Calculated properties

* gaseous SeO2Cl⁺, singlet, rearranged, cation of: chlorodioxoselenium: ωB97X-D3(BJ) shortest Se-O distance 1.558 Å, Se-Cl distance 2.867 Å
* amorphous InGaZnO4 cooled from the melt at 270 K/ps, O atom (bonded to 2 In and 1 Ga; 3.10 Å from the defect) at an O vacancy (charge 0; the missing O was bonded to 1 In, 1 Ga and 1 Zn; nearest metals Zn at 1.3 Å, Ga at 2.0 Å, In at 2.4 Å, Ga at 3.2 Å and Ga at 3.5 Å): LAK on r2SCAN geometries (remark: such values missed their lab check; a learned potential made the glass) quadrupole coupling C_Q of ¹⁷O 4.17 MHz
* a vacancy of O at the 180° domain wall on (100) in polar orthorhombic (Pca21) HfO2, with the tetragonal pattern kept and the polar layers in register, charge 0, defect at (0.25, 0.75, 0.25) of the non-polar parent's cell, 3-fold O site, one defect per 51 Å² of wall: PBEsol on r2SCAN+rVV10 geometries (remark: not checked against measurements; the fixed cell favours places midway through a step) binding energy to the wall (positive if they attract) 0.084 eV
* 10-cation-layer rutile (P42/mnm) GeO2(001) slab in vacuum, bare: one-shot HSE06 on r2SCAN+rVV10 orbitals and geometries (remark: not checked against measurements) surface energy (mean of both faces) 2.18 J/m2, energy relative to the bulk rutile (P42/mnm) phase 528.0 meV per cation
* CaCu5-type LaCu5 (space group P6/mmm), r2SCAN structure: DFT (r2SCAN) product ρλ of resistivity and mean free path (constant mean free path, along a) 13.6 ×10⁻¹⁶ Ω m², product ρλ of resistivity and mean free path (constant mean free path, along c) 6.64 ×10⁻¹⁶ Ω m², product ρλ of resistivity and mean free path (constant mean free path, from the conductivity's mean over directions) 10.1 ×10⁻¹⁶ Ω m²
* substitutional sulfur impurity on a host site 4.6 Å below the stepped (211) face of iridium: rev-vdW-DF2 (remark: this method missed its lab check on pure metals) substitution energy (S taken from gaseous H2S minus H2, Ir returned to solid Ir) 2.40 eV
* overall reaction Mo(PF3)6 (g) + 2O3 (g) → Mo (s) + 6POF3 (g): r2SCAN+rVV10//rev-vdW-DF2 (remark: this method missed its lab check, putting depositions too far uphill) electronic reaction energy -18.01 eV, reaction free energy with each gas at 1 bar (200 °C) -20.02 eV, reaction free energy with each gas at 1 bar (300 °C) -20.43 eV, reaction free energy with each gas at 1 bar (400 °C) -20.82 eV
* gaseous GaCl2Br, name: bromodichlorogallium: r2SCAN-D4//ωB97X-D3(BJ) (remark: this method's mean absolute error is over its lab check's limit) vertical ionization energy 10.77 eV
* bixbyite indium oxide (space group Ia-3), Mg_In-F_O complex, charge +1, spin 1/2, on the In site with 6 O at a mean 2.18 Å, about C1 symmetry, nucleus: In with 6 O at 2.13 to 2.30 Å, 4.83 Å from the atom with the most spin: hybrid DFT (HSE06) quadrupole coupling eQVzz/h of ¹¹⁵In -99.4 MHz, field-gradient asymmetry η 0.88, net spin on the atom (in its Voronoi cell) 0.000 electrons, net s spin on the atom (in its PAW sphere) -0.002 electrons, net d spin on the atom (in its PAW sphere) 0.002 electrons
* process HCl + Si(OH)3(OGe(OH)3) → Si(OH)4 + GeCl(OH)3 in the aqueous phase, undissociated molecules at 1 mol/L in pure water, no explicit solvent: PBE0-D3(BJ)/SMD//B3LYP-D4 (remark: checked against only a few measurements) Gibbs energy of reaction at 25 °C -35.6 kJ/mol
* O vacancy holding two H in amorphous In-Ga-Zn oxide (In:Ga:Zn = 4:2:3), 6 sampled sites that can trap electrons, Fermi level at the conduction band minimum: DD-PBE0 (remark: a learned potential made the glass; not checked against measurements) share of sites whose stable charge is +2 100 %
* isolated Ru adatom on clean β-Mo2N(001): rev-vdW-DF2 (remark: the same calculation in r2SCAN+rVV10 missed its lab check on metal adatoms) adsorption energy from the free atom (negative if bound) -5.619 eV